We ran HSE on a S-vacancy complex (V(Si)–S(Si)) in silicon (charge -1, spin 1/2, about Cs symmetry, nucleus: Si with 4 Si at 2.37 to 2.43 Å, 2.43 Å from the atom with the most spin, mean of 2 alike) (remark: sensitive to the k-mesh; rough, as it's sensitive to the k-mesh; the isotropic part lacks core polarization) and found that its isotropic hyperfine constant a(²⁹Si) is -61.5 MHz and its ²⁹Si dipolar hyperfine coupling T (A∥ = a_iso + 2T) is -6.04 MHz.